Density: calculated and measured

AgSbF6 (Ia-3)
- calculated, DFT (r2SCAN): 4.97 g/cm³
- lab: 4.75 g/cm³ (KSbF6 type, cubic, pycnometry)

CdI2-type MnI2
- calculated, r2SCAN+rVV10: 5.12 g/cm³
- calculated, optB86b-vdW: 5.22 g/cm³
- calculated, HSE06+D3: 5.37 g/cm³
- calculated, hybrid DFT (HSE06): 4.49 g/cm³
- calculated, DFT (r2SCAN): 4.81 g/cm³
- lab: 5.01 g/cm³ (CdI2 type, from X-ray lattice parameters, X-ray diffraction)
- lab: 5.04 g/cm³ (hexagonal, 298 K)
- lab: 5 g/cm³
- lab: 4.984 g/cm³ (CdI2 type, X-ray lattice constants)

Mg2FeO2(BO3) (Pbam)
- calculated, hybrid DFT (HSE06): 3.79 g/cm³
- calculated, r2SCAN+U: 3.78 g/cm³
- lab: 3.6 g/cm³ (ludwigite)
- lab: 3.8 g/cm³ (ludwigite, specific gravity)

BiVO4 (C2/c)
- calculated, DFT (r2SCAN): 5.91 g/cm³
- lab: 6.95 g/cm³ (clinobisvanite)

orthorhombic CeFeO3
- calculated, DFT-PBE: 6.76 g/cm³
- calculated, DFT (r2SCAN): 6.8 g/cm³
- calculated, hybrid DFT (HSE06): 6.76 g/cm³
- calculated, r2SCAN+U: 6.77 g/cm³
- calculated, r2SCANh: 6.79 g/cm³
- lab: 6.827 g/cm³ (perovskite, from unit-cell volume)

Cu(IO3)2 (P21)
- calculated, r2SCAN+U: 5.19 g/cm³
- calculated, r2SCAN+U+rVV10: 5.43 g/cm³
- calculated, r2SCAN+rVV10: 5.43 g/cm³
- calculated, r2SCAN+D4: 5.34 g/cm³
- calculated, DFT (r2SCAN): 5.19 g/cm³
- lab: 5.275 g/cm³ (α, monoclinic)

Cu2Sb-type MnZnSb
- calculated, DFT (r2SCAN): 7.05 g/cm³
- calculated, DFT-PBE: 7.59 g/cm³
- calculated, r2SCAN+rVV10: 7.36 g/cm³
- lab: 7.11 g/cm³ (ZrSiSe type, refined occupancies Mn 0.889, Zn 0.942, X-ray diffraction)

CaAl2SiO4(OH)4 (I41/a)
- calculated, DFT (r2SCAN): 2.98 g/cm³
- lab: 2.8 g/cm³ (chantalite, tetragonal)

U2N2Te (I4/mmm)
- calculated, DFT-PBE: 10.99 g/cm³
- calculated, r2SCAN+rVV10: 10.96 g/cm³
- calculated, DFT (r2SCAN): 10.76 g/cm³
- calculated, DFT-PBEsol: 11.57 g/cm³
- lab: 10.64 g/cm³ ((Na0.25Bi0.75)2O2Cl type, X-ray density)

Zn2Y (BaZnFe6O11)
- calculated, r2SCAN+U: 5.43 g/cm³
- lab: 5.46 g/cm³ (Y-type hexaferrite, X-ray density)
- lab: 5.41 g/cm³ (Y-type hexagonal ferrite, X-ray density)
- lab: 5.4 g/cm³ (Y-type hexaferrite, X-ray density)

BaReH9 (P63/mmc)
- calculated, DFT-PBE: 4.766 g/cm³
- calculated, DFT (r2SCAN): 4.88 g/cm³
- lab: 4.86 g/cm³

kieserite-type MnSeO4·H2O
- calculated, r2SCAN+U: 3.45 g/cm³
- calculated, r2SCAN+U+rVV10: 3.55 g/cm³
- lab: 3.48 g/cm³ (kieserite type, X-ray density)